Formula; Case; Functional; Remark; C_Q (e²qQ/h) of ²H [MHz]; Asymmetry parameter of the nuclear quadrupole interaction
a-InGaZnO4 at a low density of 4.75 g/cm³; "H atom (neighbours Ga at 1.68 Å (which has 4 O), Zn at 1.83 Å (3 O); nearest O at 2.55 and 2.59 Å) at interstitial H (charge -1; as H on metal; nearest metals Ga at 1.7 Å, Zn at 1.8 Å, Ga at 3.1 Å, In at 3.4 Å and In at 3.5 Å)"; LAK on r2SCAN geometries; "such values missed their lab check, which had only other elements; a learned potential made the glass; usually not the lowest form at this charge"; 0.062; 0.26